First-principles data

Formula	Space group	Case	Functional	Result	expt.
S1 Se1 W1	-	atomically thin sheet, bilayer, 0° twist, S atop Se	PBE+D3(BJ)	a 3.219 Å; average nearest-neighbor distance ⟨dNN⟩ 2.454 Å; height difference Δz between the highest and lowest atoms 10.10 Å; interlayer separation d (center to center) 6.840 Å	-
Se2 Sn1	-	atomically thin sheet	r²SCAN+D3(BJ)	a 3.821 Å; average nearest-neighbor distance ⟨dNN⟩ 2.712 Å; height difference Δz between the highest and lowest atoms 3.154 Å	-
face-centered cubic Au	-	-	PBEsol	a 4.080 Å; ρ 19.26 g/cc; average nearest-neighbor distance ⟨dNN⟩ 2.885 Å; average bond length from Au to its 12 closest atoms 2.885 Å	a = 4.08 Å (fcc), density = 19.32 g/cm³ (ccp, 293 K)
C1 N3 Zr4	C2/m	-	r2SCAN	a 10.84 Å; b-axis lattice constant 3.266 Å; c-axis lattice parameter 5.657 Å; ρ 7.052 g/cc; average nearest-neighbor distance ⟨dNN⟩ 2.296 Å; β angle of the conventional unit cell 99.98 deg	-
LiAg3	P63/mmc	-	PBEsol	a 5.642 Å; c-axis lattice parameter 4.640 Å; ρ 8.581 g/cc; average nearest-neighbor distance ⟨dNN⟩ 2.806 Å; average bond length from Ag to its 12 closest atoms 2.829 Å	-
Co1 Fe1 Ni1	P3m1	-	PBE	a 2.498 Å; c-axis lattice parameter 6.199 Å; ρ 8.597 g/cc; average nearest-neighbor distance ⟨dNN⟩ 2.498 Å; average bond length from Fe to its 12 closest atoms 2.513 Å	-
Ir1 O2	-	atomically thin sheet	r²SCAN+D3(BJ)	a 3.124 Å; average nearest-neighbor distance ⟨dNN⟩ 2.019 Å; height difference Δz between the highest and lowest atoms 1.813 Å	-
galena (PbS)	-	-	PBE	a 6.007 Å; ρ 7.330 g/cc; average nearest-neighbor distance ⟨dNN⟩ 3.004 Å; average bond length from S to its 6 closest atoms 3.004 Å	a = 5.935 Å, density = 7.5 g/cm³ (300 K)